cubic TaNbCo4 (space group F-43m), ε_[001] = -1%, uniaxial; DFT-PBEsol; calculated density 11.54 g/cm^3; avg. NN distance rNN 2.473 Å; shortest bond length from Nb to its first coordination sphere 2.737 Å; maximum distance from Nb to its first-shell neighbors 2.877 Å; average transverse strain 0.321 %
Pb2TiHfO6 (space group Amm2); DFT-PBEsol (remark: doubtful); calculated density 9.247 g/cm^3; lattice parameter c 8.247 Å; mean bond length between the Hf site and its 6 nearest neighbours 2.069 Å
cubic Rb4ZrSe4 (space group P-43m), ε_biax = +2% in the (110) plane; DFT-PBEsol; calculated density 3.660 g/cm^3; avg. NN distance rNN 2.952 Å; shortest bond length from Zr to its first coordination sphere 2.530 Å; maximum distance from Zr to its first-shell neighbors 2.532 Å; lattice strain perpendicular to the (110) planes -1.633 %
Hf3ZrSe8 (space group Cmmm); DFT-PBEsol; calculated density 7.789 g/cm^3; avg. NN distance rNN 2.734 Å; lattice parameter a 8.310 Å; cell length b 13.17 Å; lattice parameter c 4.901 Å; mean bond length between the Se site and its 4 nearest neighbours 2.809 Å
Ge4TeS3Se4 (space group P3m1); DFT-PBEsol; calculated density 5.180 g/cm^3; avg. NN distance rNN 2.502 Å; lattice parameter a 7.075 Å; lattice parameter c 6.139 Å; mean bond length between the Ge site and its 6 nearest neighbours 2.534 Å
cubic KZn13 (space group Fm-3c); DFT-PBEsol; calculated density 6.649 g/cm^3; avg. NN distance rNN 2.617 Å; lattice parameter a 12.11 Å; mean bond length between the K site and its 24 nearest neighbours 3.521 Å [lab value: a = 12.38 Å (NaZn13 type)]
tetragonal Ga2AlSbAs2 (space group I-4m2); DFT-PBE; calculated density 4.721 g/cm^3; avg. NN distance rNN 2.534 Å; lattice parameter a 4.180 Å; lattice parameter c 17.64 Å; mean bond length between the Sb site and its 4 nearest neighbours 2.639 Å
IrNi3Si4 (space group Pm); DFT-r2SCAN; calculated density 7.914 g/cm^3; avg. NN distance rNN 2.305 Å; lattice parameter a 5.193 Å; cell length b 3.357 Å; lattice parameter c 5.785 Å; β (conventional cell) 90.03 degrees
SnPb3Si (space group R3m); DFT (LDA); calculated density 7.467 g/cm^3; avg. NN distance rNN 2.753 Å; lattice parameter a 4.556 Å; lattice parameter c 57.03 Å; mean bond length between the Pb site and its 4 nearest neighbours 2.833 Å
monoclinic Pt3Hg3Sn2 (space group Pm); DFT-PBEsol; calculated density 14.80 g/cm^3; avg. NN distance rNN 2.718 Å; lattice parameter a 6.027 Å; cell length b 3.950 Å; lattice parameter c 6.725 Å; β (conventional cell) 93.39 degrees
Mg3CdO4 (space group Pm-3m), -1% biaxial strain in the (001) plane; DFT-PBEsol; calculated density 4.934 g/cm^3; avg. NN distance rNN 2.176 Å; shortest bond length from O to its first coordination sphere 2.176 Å; maximum distance from O to its first-shell neighbors 2.216 Å; lattice strain perpendicular to the (001) planes 0.814 %
tetragonal LiAgSnSb2 (space group P-4m2); DFT-PBE; calculated density 5.561 g/cm^3; avg. NN distance rNN 2.836 Å; lattice parameter a 4.741 Å; lattice parameter c 6.337 Å; mean bond length between the Ag site and its 4 nearest neighbours 2.762 Å
trigonal AuSbSn2 (space group P-3m1); DFT-PBE; calculated density 8.429 g/cm^3; avg. NN distance rNN 2.962 Å; lattice parameter a 4.410 Å; lattice parameter c 6.505 Å; mean bond length between the Sb site and its 8 nearest neighbours 3.184 Å
orthorhombic Al3PAsBi (space group Imm2); DFT-PBEsol; calculated density 4.444 g/cm^3; avg. NN distance rNN 2.483 Å; lattice parameter a 4.117 Å; cell length b 4.119 Å; lattice parameter c 17.45 Å; mean bond length between the Al site and its 4 nearest neighbours 2.525 Å
InAsO4 (space group P3121); DFT-PBEsol; calculated density 4.698 g/cm^3; avg. NN distance rNN 1.774 Å; lattice parameter a 5.057 Å; lattice parameter c 12.15 Å; mean bond length between the In site and its 4 nearest neighbours 2.050 Å
WSeO6 (space group Fm-3m); DFT-PBEsol; calculated density 6.149 g/cm^3; avg. NN distance rNN 1.776 Å; lattice parameter a 7.291 Å; mean bond length between the Se site and its 5 nearest neighbours 1.761 Å
tetragonal Li3Pd (space group I4/mmm); DFT-PBEsol; calculated density 3.723 g/cm^3; avg. NN distance rNN 2.666 Å; lattice parameter a 4.033 Å; mean bond length between the Pd site and its 12 nearest neighbours 2.728 Å
trigonal Ag3IBr2 (space group P-3m1); DFT-PBE; calculated density 6.412 g/cm^3; avg. NN distance rNN 2.960 Å; lattice parameter a 4.225 Å; lattice parameter c 10.22 Å; mean bond length between the I site and its 6 nearest neighbours 3.029 Å
orthorhombic Ag2Se (silver selenide) (space group Cmcm), starting from the orthorhombic Pnma phase; DFT (LDA); calculated density 7.860 g/cm^3; avg. NN distance rNN 2.517 Å; lattice parameter a 4.506 Å; cell length b 7.791 Å; lattice parameter c 7.094 Å; minimum nearest-neighbour distance for Ag 2.482 Å [lab value: Ag2Se (orthorhombic, P212121): density = 8.2 g/cm³]
orthorhombic TiO2 (titanium dioxide) (space group Pnma); DFT-PBEsol; calculated density 2.664 g/cm^3; avg. NN distance rNN 1.827 Å; lattice parameter a 5.935 Å; cell length b 3.731 Å; lattice parameter c 8.991 Å; minimum nearest-neighbour distance for Ti 1.774 Å [lab value: TiO2 (tetragonal): density = 4.27 g/cm³]
TaNbMn4 (space group F-43m); DFT-PBEsol; calculated density 10.75 g/cm^3; avg. NN distance rNN 2.514 Å; lattice parameter a 6.732 Å; mean bond length between the Mn site and its 6 nearest neighbours 2.380 Å
Sr2SnNbO6 (space group P4/mmm); DFT-PBE; calculated density 5.771 g/cm^3; avg. NN distance rNN 2.207 Å; lattice parameter a 4.106 Å; lattice parameter c 8.242 Å; mean bond length between the Sn site and its 6 nearest neighbours 2.076 Å
hexagonal WTaSb2 (space group P-6m2); DFT-PBE; calculated density 12.22 g/cm^3; avg. NN distance rNN 2.769 Å; lattice parameter a 3.575 Å; lattice parameter c 7.469 Å; mean bond length between the Ta site and its 6 nearest neighbours 2.813 Å
tetragonal BaAuTeF (space group P4/nmm); DFT (LDA); calculated density 8.871 g/cm^3; avg. NN distance rNN 2.717 Å; lattice parameter a 4.491 Å; lattice parameter c 8.925 Å; mean bond length between the Au site and its 4 nearest neighbours 2.810 Å